Calculations on CdSnSbBi (space group Pmm2, orthorhombic) with rev-vdW-DF2 yield a lowest optical phonon at the zone centre (negative if imaginary) of -25.84 cm⁻¹.
Calculations on Cs2AgBiF6 (space group Fm-3m) with PET-OMAD-S (machine-learned potential) yield a lowest optical phonon at the zone centre (negative if imaginary) of -41.84 cm⁻¹.
With r2SCAN, we obtain for L12 TiCo3 (remark: doubtful) a lowest optical phonon at the zone centre (negative if imaginary) of 183.3 cm⁻¹.
Calculations on ordered TaAs1.5P0.5 (space group Cm, monoclinic) with PBEsol yield a lowest optical phonon at the zone centre (negative if imaginary) of 125.9 cm⁻¹.